Computed values

compound  space group  system  method  remark  mean electron effective mass [m_e]  experimental value
orthorhombic TiGe2O6  #21  -  vdW-DF-cx  -  1.71  -
CuMg2GaS4  I-42m  -  PBE  -  0.21  -
3R-WS2  R3m  sheet, 1 layer  optB88-vdW  -  0.34  -
tetragonal Na6AsPSe8  #81  -  PBE  -  0.49  -
tetragonal Cu2CdTiS4  #121  -  PBE  -  0.82  -
monoclinic Sn2PtSSe5  #8  -  PBE  -  0.51  -
hexagonal InGaSe2  #186  -  r2SCAN+rVV10  -  0.11  -
orthorhombic SnGeSi4  #20  -  GLLB-SC  -  0.28  -
TlInAl2Br8  P-1  -  rev-vdW-DF2  doubtful  0.77  -
rock-salt strontium oxide  #225  -  PBE  -  0.53  electron mass = 0.77 m_e (polaron, Hall mobility)
monoclinic In2AlGaSe2Te2  #6  -  PBE+D3(BJ)  doubtful: the gap is so narrow that the bands may be inverted  0.07  -
cubic CsKAgGaF6  #216  -  r2SCAN  -  0.48  -
cubic SrSnO3  Pm-3m  -  r2SCAN+D3(BJ)  -  0.23  -
monoclinic Ga2InAlO6  #8  -  PBE  -  0.23  -
Pb4GeSeTe4  R3m  -  PBE  doubtful  0.13  -
Sn2GeSe6  C2/m  sheet, 2 layers  r2SCAN+D3(BJ)  -  0.32  -
monoclinic Zn4TeSSe2  #8  -  PBE+U  -  0.14  -
orthorhombic YScInN3  #44  -  PBEsol  -  0.38  -
MgZnSe2  R3m  -  RPBE  -  0.15  -
rhombohedral InAl2GaO6  #146  -  PBE+D3(BJ)  -  0.31  -
trigonal NaAg3C2O6  #164  -  r2SCAN  -  0.50  -
SrCaTiSnO6  I-4  -  PBE  -  0.66  -
monoclinic CdHgBr4  #12  atomically thin sheet, 2-layer-thick film  PBEsol+D3(BJ)  -  0.37  -
orthorhombic Y2Sc4AlInN8  #69  -  AM05  -  0.24  -